DFT results

## aluminium nitride, Ca-for-Al substitution paired with an Y-for-Al substitution, charge +1, spin 1, about Cs symmetry, nucleus: Ca with 5 N at 2.19 to 2.69 Å, part of the defect, 2.21 Å from the atom with the most spin
DD-PBE0 on HSE06 geometries results
remark: the isotropic part lacks core polarization
isotropic ⁴³Ca hyperfine coupling a: -22.7 MHz
anisotropic ⁴³Ca hyperfine constant b (A∥ = a + 2b): -3.99 MHz